Simulation summary

Fe(SeO4)F (C2/c) was studied in r²SCAN+U, where its energy of formation equals -1.3 eV/atom.
Within r2SCAN meta-GGA, VCoGa8 (Imma) is found to have an energy of formation of -0.2 eV/atom.
Within DFT (PBE), Hg2CdO2(SO4) (P-1) is found to have an energy of formation of -1.0 eV/atom.
BiAuTe2 (P63/mmc) was studied in r²SCAN+rVV10, where its energy of formation equals 0.0 eV/atom.
Within r2SCAN meta-GGA, YPd2Ge (Pnma) is found to have an energy of formation of -0.9 eV/atom.
PdP2 (C2/c) was studied in r2SCAN meta-GGA, where its energy of formation equals -0.5 eV/atom.
Within r2SCAN meta-GGA, Li3MgO(PO4) (Pna21) is found to have an energy of formation of -2.6 eV/atom.
Within r²SCAN+U, NiFe3O5F (C2) is found to have an energy of formation of -1.7 eV/atom.
MnCuAl2 (P4/mmm) was studied in r2SCAN meta-GGA, where its energy of formation equals -0.3 eV/atom.
Zr3PbH (Pm-3m) was studied in r2SCAN meta-GGA, where its energy of formation equals -0.4 eV/atom.
HfTa2O7 (Aem2) was studied in DFT (PBE), where its energy of formation equals -2.9 eV/atom.
orthorhombic Y2TiO5 (Pnma) was studied in HSE06 hybrid DFT, where its energy of formation equals -3.6 eV/atom.
Ta2NbSi (I-4) was studied in DFT (PBE), where its energy of formation equals -0.4 eV/atom.
Within r²SCAN+rVV10, BiCuSBr2 (Cmcm) is found to have an energy of formation of -0.5 eV/atom.
Within r2SCAN meta-GGA, CsLuBiF7 (Imma) is found to have an energy of formation of -3.4 eV/atom.
Within DFT (PBE), K2LiAlF6 (R-3m) is found to have an energy of formation of -3.2 eV/atom.
RbMnCl4 (R-3) was studied in DFT (PBE), where its energy of formation equals -1.4 eV/atom.
Within DFT (PBE), InCl3 (Cmc21) is found to have an energy of formation of -1.2 eV/atom. Measurements on InCl3 (C2/m) find a formation enthalpy of -128.4 kcal/mol (298 K).
Within DFT (PBE), LaPuSn (I4/mmm) is found to have an energy of formation of -0.5 eV/atom.
Within r²SCAN+rVV10, Tl2CO3 (C2/m) is found to have an energy of formation of -1.2 eV/atom. In the lab, Tl2CO3 (C2/m) shows a formation enthalpy of -699 kJ/mol (monoclinic, 298 K).
Tl2HfBr6 (Fm-3m) was studied in DFT (PBE), where its energy of formation equals -1.2 eV/atom.
beta-HfNI was studied in DFT (PBE), where its energy of formation equals -1.4 eV/atom.
LaTaON2 (Imma) was studied in DFT (PBE), where its energy of formation equals -1.9 eV/atom.
LiAuF6 (R-3c) was studied in r2SCAN meta-GGA, where its energy of formation equals -1.6 eV/atom.